- SiOCH model surface of methylated a-SiO<sub>2</sub> (2.8 Si-CH<sub>3</sub>/nm², 1.4 OH/nm²), reaction O-H* + Ru(EtCp)(dmpd) → O-Ru(dmpd)* + EtCpH (Ru(EtCp)(dmpd) = (2,4-dimethylpentadienyl)(ethylcyclopentadienyl)ruthenium), slab cell with a surface area of 1.45 nm²: HSE06-D3(BJ)//r²SCAN+rVV10 (remark: r2SCAN+rVV10 missed its lab check on barriers; one patch of a glass that a learned potential made; the slab may have a lower form) activation energy from the adsorbed state 2.02 eV, transition-state energy referenced to the reactants at infinite separation 0.98 eV
- stepped Si(001)-(2×1) with rebonded SB steps, H-terminated except at the reaction site, reaction Cl* + H* → HCl(g) (recombinative desorption) at the two atoms of the upper terrace's last dimer (Si-Cl and Si-H), lateral cell area of 4.73 nm²: HSE06-D3(BJ)//r²SCAN+rVV10 (remark: r2SCAN+rVV10 missed its lab check on barriers; a bare dimer is flat rather than buckled in some state) activation energy 2.63 eV, ΔE‡_rev (adsorbed products) 0.03 eV, overall energy barrier including desorption (largest rise from any state to a later one) 2.90 eV